Simulation summary

r2SCAN ΔSCF on r2SCAN+rVV10 geometries gives a surface O atom (bonded to Si, and to Hf of the adsorbate; 0.3 Å below the adsorbate-free surface's top heavy atom) beside the adsorbed product of the step O-H* + HfI4 → O-HfI3* + HI on hydroxylated α-cristobalite SiO₂(101) (single silanols, 4.9 OH/nm²) (coverage 0.61 per nm²) (remark: its lab check passed, but had no case like this; the product may have lower forms) an O 1s BE (vs. E_vac of the adsorbate-free surface, one-point calibration to experiment) of 537.12 eV, a ΔEB(O 1s) relative to the substrate line of -0.85 eV, an initial-state contribution to the substrate-referenced oxygen 1s binding-energy shift of 0.03 eV and a ΔBE_final(O 1s) vs. substrate peak of -0.88 eV.
HSE06 ΔSCF on r2SCAN geometries gives an In atom (neighbours O at 2.05, 2.11, 2.16, 2.20, 2.23 and 2.37 Å; nearest metal Zn at 2.97 Å) in amorphous InGaZnO4 of low density (5.53 g/cm³) (defect-free, quenched sample 7) (remark: not checked against measurements; a learned potential made the glass) an In 3d core-level binding energy shift relative to the In average in the defect-free film of -0.09 eV.